First-principles data

Formula; System; Method; Remark; Result
amorphous HfO2 with 6.7 OH per 100 Å² of surface; "reaction O-[C3H9Si]* + Hf(OtBu)4 → O-Hf(OtBu)3* + [C3H9Si]OtBu (Hf(OtBu)4 = tetrakis(tert-butoxo)hafnium) at a full inhibitor layer of (dimethylamino)trimethylsilane (bound by SiMe3(NMe2) + H* → SiC3H9* + C2H7N; 2.5 per nm²), 1.19 nm² surface unit cell, gas-phase pressure of 10 Pa"; transition-state theory on HSE06-D3(BJ)//r2SCAN+rVV10; "not checked against measurements; crowded by its periodic images; one patch of a glass that a learned potential made; with estimated vibrations"; log10 of the rate constant of the reaction from the adsorbed state in s⁻¹ (250 °C) -11.0
amorphous SiO2 with 4.1 OH per 100 Å² of surface; "Co(CO)3(NO) adsorbed on a full inhibitor layer of (dimethylamino)trimethylsilane (bound by SiMe3(NMe2) + H* → SiC3H9* + C2H7N; 2.8 per nm²), 1.45 nm² of surface per supercell"; HSE06-D3(BJ)//r2SCAN+rVV10; "not checked against measurements; its electronic state is in doubt; one patch of a glass that a learned potential made; the slab has a lower form"; molecular adsorption energy (negative if bound) -0.48 eV